Computed values

Cs2Mg2Au2Se3S (Cm) was studied in r2SCAN meta-GGA, where its cell volume per atom equals 29.5 Å³ per atom.

Within DFT (PBEsol), Hf3Si2 (P4/mbm) (+1% biaxial strain in the (001) plane) is found to have a cell volume per atom of 17.7 Å³ per atom.

Ta2Nb2CN (P3m1) was studied in WC, where its cell volume per atom equals 13.6 Å³ per atom.

Ta2NbRu3Ni3Cu3 (P-1) was studied in r2SCAN meta-GGA, where its cell volume per atom equals 13.2 Å³ per atom.